4H-SiC, doped with 10^20.2 cm⁻³ Al, grown at 2200 °C with anion share 1; our DFT code (r2SCAN); common logarithm of the number of holes per cubic centimeter 19.77; acceptor transition level relative to the VBM 0.160 eV; chemical-potential supersaturation -0.480 eV
GaAs with 15% GaP, doped with 10^19.3 cm⁻³ Be, grown at 720 °C with anion share 0.9 and 10^−1 bar of hydrogen, annealed at 550 °C; VASP (PBEsol); common logarithm of the number of holes per cubic centimeter 19.30
BP (dopant: Si, doping density: 10^17.4/cm³, growth: 1100 °C at anion share 0); VASP (PBEsol); common logarithm of the number of holes per cubic centimeter 17.30; acceptor transition level relative to the VBM 0.0745 eV; decimal logarithm of the solubility in atoms per cubic centimetre 19.67; chemical-potential supersaturation -0.787 eV
crystal of germanium grown at 700 °C with gallium impurities at a density of 10^18.5 cm⁻³; VASP (PBEsol with hybrid band edges); common logarithm of the number of holes per cubic centimeter 18.50
GaAs (dopant: Be, doping density: 10^18.5/cm³, growth: 875 °C at anion share 1); our DFT code (r2SCAN); common logarithm of the number of holes per cubic centimeter 18.49; decimal logarithm of the solubility in atoms per cubic centimetre 20.14; chemical-potential supersaturation -0.763 eV
4H-SiC grown at T = 1600 °C with anion share 1 and doped with Al to 10^18.6 cm^-3; VASP (PBEsol); common logarithm of the number of holes per cubic centimeter 17.91; log₁₀ of the concentration of compensating charges in cm⁻³ 12.53; chemical-potential supersaturation -0.973 eV
WS2, doped with 10^18 cm⁻³ As, grown at 600 °C with anion share 0.1; VASP (PBEsol with hybrid band edges); common logarithm of the number of holes per cubic centimeter 16.90; chemical-potential supersaturation 0.0311 eV
crystal of silicon grown at 1200 °C with gallium impurities at a density of 10^19.8 cm⁻³; HSE (25% exact exchange in Si, 33% in Ge) defect energies with mass action; common logarithm of the number of holes per cubic centimeter 19.80; chemical-potential supersaturation -0.148 eV